Task: estimate the r2SCAN+DMFT at 600 K with a fixed double counting, paramagnetic result for BaPt$_2$As$_2$ in I4/mmm.
Answer: paramagnetic DMFT band gap 0.0 eV, mass renormalisation factor within DMFT 1.03, electronic specific heat coefficient γ per formula unit from dynamical mean-field theory 6.1 mJ/(mol K²), largest equal-time local moment along one axis in DMFT 0.90 μ_B and maximum single-axis long-lived local moment of the paramagnetic phase from DMFT 0.04 μ_B